DFT results

monoclinic HfO2 (P21/c), W on Hf's site, net spin 1 μB at charge +1 and 2 μB at charge 0 by HSE06 (remark: such energies were too low in their lab check) → photon energy of vertical emission on electron capture at charge +1, if radiative 1.24 eV, vertical optical transition energy for electron ionization at q = 0 3.21 eV